[r²SCAN] Sr3Cu2Ge4 (#12): 44 component of the elastic stiffness tensor in Voigt notation = 41.8 GPa, 55 component of the elastic stiffness tensor in Voigt notation = 45.0 GPa, 66 component of the elastic stiffness tensor in Voigt notation = 38.9 GPa, 15 component of the elastic stiffness tensor in Voigt notation = -7.1 GPa, 25 component of the elastic stiffness tensor in Voigt notation = -10.1 GPa, 35 component of the elastic stiffness tensor in Voigt notation = -14.1 GPa
[r²SCAN] 6H-BaRuO3 (#194): occupation n_5p per Ba atom = 5.9, centre of gravity of the occupied Ba 5p states with respect to the Fermi energy = -12.36 eV, occupation n_4d per Ru atom = 5.9, centre of gravity of the occupied Ru 4d states with respect to the Fermi energy = -4.01 eV, occupation n_2p per O atom = 5.0, centre of gravity of the occupied O 2p states with respect to the Fermi energy = -4.26 eV
[r²SCAN] ErAgPb (P-62m): atomic volume = 24.0 Å3/atom
[r²SCAN] Mg4RhPtGe2 (#187): K0 = 99 GPa
[r²SCAN+rVV10] MgInF3 (#12): K0 = 25 GPa
[r²SCAN] orthorhombic ZnTa2O6: 11 component of the elastic stiffness tensor in Voigt notation = 265 GPa, 12 component of the elastic stiffness tensor in Voigt notation = 126 GPa, 13 component of the elastic stiffness tensor in Voigt notation = 152 GPa, 22 component of the elastic stiffness tensor in Voigt notation = 253 GPa, 23 component of the elastic stiffness tensor in Voigt notation = 134 GPa, 33 component of the elastic stiffness tensor in Voigt notation = 306 GPa
[r²SCAN] La2Rh3GeSi4 (#115): ΔHf = -0.90 eV/atom
[r²SCAN+U] A-type Pu2O3: shortest Pu–O bond length = 2.32 angstrom